First-principles data

Crystal & System & Theory & Remark & E$_{t}$ − E$_{v}$ (+2/+1), Al$_{0.25}$Ga$_{0.75}$N [eV] & E$_{t}$ − E$_{v}$ (+1/0), Al$_{0.25}$Ga$_{0.75}$N [eV] \\
\hline
O_i near the SiO$_{2}$/Al$_{0.25}$Ga$_{0.75}$N interface, both polar faces of Al$_{0.25}$Ga$_{0.75}$N & 0.3 Å into the amorphous SiO2 from interface 2, the N face, (000-1), of Al0.25Ga0.75N against SiO2, bonded to 1 Ga + 1 O + 1 Si at charge +2, bonded to 1 Ga + 1 Si at charge -2 & TASK & one site in one model; one charge is only metastable; the defect moves or rebonds away from this site; the same calculation in HSE06 missed its lab check & -1.34 & -0.44 \\